Calculated properties

| Formula | System | Method | Remark | Result |
|---|---|---|---|---|
| surface reaction CH₃C(CH₃)NC_ads → CH₃C(CH₂)NC_ads + H_ads on NiSi(111), Ni/Si termination | - | harmonic transition-state theory on rev-vdW-DF2 | this method missed its lab check on barriers | log10 of the rate constant of the forward reaction in s⁻¹ at 200 °C -1.9; log10 of the rate constant of the forward reaction in s⁻¹ at 300 °C 0.5; log10 of the rate constant of the forward reaction in s⁻¹ at 400 °C 2.3 |
| reaction Ir(acac)(CO)2(g) + 9/4 N2H4(g) → Ir(s) + 4 CO(g) + 2 H2(g) + 9/4 N2(g) + 3 CH4(g) | acac: acetylacetonate | r2SCAN+rVV10//rev-vdW-DF2 | this method missed its lab check, putting depositions too far uphill | reaction energy (electronic) 1.14 eV; Gibbs reaction energy at 200 °C, all gases at 1 bar each -5.27 eV; Gibbs reaction energy at 300 °C, all gases at 1 bar each -6.38 eV; Gibbs reaction energy at 400 °C, all gases at 1 bar each -7.49 eV |